The reaction O-SiHMe2* + H → O-SiHMe(CH2)* + H2 (hydrogen abstraction by a radical; following O-H* + SiH2Me2 → O-SiHMe2* + H2; the grafted Si is bonded to one O of the surface) on (101)-oriented alpha-cristobalite SiO2 with a silanol number of 4.9 OH/nm2 (all single silanols) (periodic cell with a 1.63 nm² cross section) was studied in transition-state theory on rev-vdW-DF2//r2SCAN+rVV10 (remark: not checked against measurements), where its decadic logarithm of the rate of passage over the barrier (s⁻¹ per empty site) starting from gas at 1 Torr and 100 °C equals 4.5, its decadic logarithm of the rate of passage over the barrier (s⁻¹ per empty site) starting from gas at 1 Torr and 200 °C equals 4.7, its decadic logarithm of the rate of passage over the barrier (s⁻¹ per empty site) starting from gas at 1 Torr and 300 °C equals 4.8 and its decadic logarithm of the rate of passage over the barrier (s⁻¹ per empty site) starting from gas at 1 Torr and 400 °C equals 4.9.
The reaction GaCH3(g) + NH2* → NH(GaH(CH3))* (insertion in a surface bond) at a surface Ga atom on otherwise H-terminated GaN(0001) (H on 3 of every 4 surface atoms, including a neighbouring Ga, 1.05 nm² slab cell) was studied in transition-state theory on rev-vdW-DF2//r2SCAN+rVV10 (remark: not checked against measurements; a higher saddle may lie on the way; the surface rearranged as it relaxed), where its decadic logarithm of the rate per available site in 1/s, from the gas phase over the barrier, at 1 Torr and 900 °C equals 2.9, its decadic logarithm of the rate per available site in 1/s, from the gas phase over the barrier, at 1 Torr and 1100 °C equals 2.8, its log10 of the surface reaction rate constant in s⁻¹, starting from the adsorbed state, at 700 °C equals 1.5, its log10 of the surface reaction rate constant in s⁻¹, starting from the adsorbed state, at 900 °C equals 3.4 and its log10 of the surface reaction rate constant in s⁻¹, starting from the adsorbed state, at 1100 °C equals 4.8.
The reaction Si2H6(g) → SiH3* + SiH3* (dissociative adsorption) at the two atoms of one dimer (bare Ge and bare Ge) on Si(001)-(2×1):H surface, apart from the reacting sites (2.36 nm² slab cell) was studied in transition-state theory on HSE06-D3(BJ)//r2SCAN+rVV10 (remark: r2SCAN+rVV10 missed its lab check on barriers), where its decadic logarithm of the rate per available site in 1/s, from the gas phase over the barrier, at 1 Torr and 400 °C equals -0.2, its decadic logarithm of the rate per available site in 1/s, from the gas phase over the barrier, at 1 Torr and 600 °C equals 0.3, its decadic logarithm of the rate per available site in 1/s, from the gas phase over the barrier, at 1 Torr and 800 °C equals 0.7, its decadic logarithm of the rate per available site in 1/s, from the gas phase over the barrier, at 1 Torr and 1000 °C equals 1.0, its log10 of the surface reaction rate constant in s⁻¹, starting from the adsorbed state, at 400 °C equals 6.3 and its log10 of the surface reaction rate constant in s⁻¹, starting from the adsorbed state, at 600 °C equals 7.6.
The reaction SiH4(g) + Cl* → H* + SiH3Cl(g) (exchange with a surface group; the two bonds swap partners) at a surface Si atom on Cl-passivated Si(110) (1.25 nm² slab cell) was studied in transition-state theory on RPBE//r2SCAN+rVV10 (remark: not checked against measurements; includes the strain of a crowded layer), where its decadic logarithm of the rate per available site in 1/s, from the gas phase over the barrier, at 1 Torr and 400 °C equals -20.1, its decadic logarithm of the rate per available site in 1/s, from the gas phase over the barrier, at 1 Torr and 600 °C equals -14.9, its decadic logarithm of the rate per available site in 1/s, from the gas phase over the barrier, at 1 Torr and 800 °C equals -11.6 and its decadic logarithm of the rate per available site in 1/s, from the gas phase over the barrier, at 1 Torr and 1000 °C equals -9.3.
The reaction SiCl2(g) + H* → SiHCl2* (insertion in a surface bond) at a surface Sn atom next to Ge on H-covered Ge(001)-2×1 (2.56 nm² cell) was studied in transition-state theory on RPBE//r2SCAN+rVV10 (remark: not checked against measurements), where its decadic logarithm of the rate per available site in 1/s, from the gas phase over the barrier, at 1 Torr and 300 °C equals -2.5, its decadic logarithm of the rate per available site in 1/s, from the gas phase over the barrier, at 1 Torr and 400 °C equals -1.9 and its decadic logarithm of the rate per available site in 1/s, from the gas phase over the barrier, at 1 Torr and 500 °C equals -1.5.
Within transition-state theory on HSE06-D3(BJ)//r2SCAN+rVV10 with a CCSD(T) cluster correction, the etch step (*N)2(*NH)SiH + H2O(g) → (*N)2SiH(OH)···*NH2 (H2O adding across the Si-N back bond (to *NH)) on β-Si3N4(0001) with 6.0 NH2 and 6.0 NH per nm² (1.50 nm² cell) (remark: r2SCAN+rVV10 missed its lab check on barriers) is found to have a log base 10 of the number of barrier crossings per second per open site from the gas at 25 °C and 1 Torr of -20.9, a log base 10 of the number of barrier crossings per second per open site from the gas at 250 °C and 1 Torr of -11.1, a log base 10 of the number of barrier crossings per second per open site from the gas at 600 °C and 1 Torr of -5.8, a log10 k (k in s⁻¹, reaction from the adsorbed state, 25 °C) of -16.8, a log10 k (k in s⁻¹, reaction from the adsorbed state, 250 °C) of -4.5 and a log10 k (k in s⁻¹, reaction from the adsorbed state, 600 °C) of 1.9.
Within transition-state theory on RPBE//r2SCAN+rVV10, the reaction N2(g) → N2* (addition to dangling bonds; one N atom bonds to each site) at two neighbouring atoms of a step's edge (bare C and bare C) on otherwise H-terminated 4H-SiC(0001) with bilayer steps (2.62 nm² slab cell) (remark: r2SCAN+rVV10 missed its lab check on barriers; a spin crossing wasn't calculated; its electronic state is in doubt) is found to have a decadic logarithm of the rate per available site in 1/s, from the gas phase over the barrier, at 1 Torr and 1100 °C of -1.6, a decadic logarithm of the rate per available site in 1/s, from the gas phase over the barrier, at 1 Torr and 1350 °C of -0.8 and a decadic logarithm of the rate per available site in 1/s, from the gas phase over the barrier, at 1 Torr and 1600 °C of -0.1.
Within transition-state theory on rev-vdW-DF2//r2SCAN+rVV10, the reaction O-Ta(NMe2)4* + H2O → O-Ta(NMe2)3(OH)* + HNMe2 (co-reactant's ligand exchange; following O-H* + Ta(NMe2)5 → O-Ta(NMe2)4* + HNMe2; the grafted Ta is bonded to two O of the surface) on OH-covered a-InGaZnO4 with 6.9 OH nm⁻² (1.16 nm² slab cell) (remark: r2SCAN+rVV10 missed its lab check on barriers; a higher saddle may lie on the way; a lower path may exist; one patch of a glass that a learned potential made; the barrier may be largely the molecule's release from another site) is found to have a decadic logarithm of the rate per available site in 1/s, from the gas phase over the barrier, at 1 Torr and 100 °C of -6.1, a decadic logarithm of the rate per available site in 1/s, from the gas phase over the barrier, at 1 Torr and 200 °C of -4.5, a decadic logarithm of the rate per available site in 1/s, from the gas phase over the barrier, at 1 Torr and 300 °C of -3.5, a decadic logarithm of the rate per available site in 1/s, from the gas phase over the barrier, at 1 Torr and 400 °C of -2.7, a log10 of the surface reaction rate constant in s⁻¹, starting from the adsorbed state, at 100 °C of -4.1 and a log10 of the surface reaction rate constant in s⁻¹, starting from the adsorbed state, at 200 °C of -0.5.